Computed values

crystal & space group & case & functional & result \\
\hline
La3YO & Pm-3m & at 1 GPa & PBEsol & N(E) within ~0.2 eV of E_F 0.831 states/eV per atom \\
ordered CdGe0.5Si0.5N2 & I-4, no. 82 & - & optB88-vdW & hole conductivity effective mass (directional harmonic mean) 1.099 m₀ \\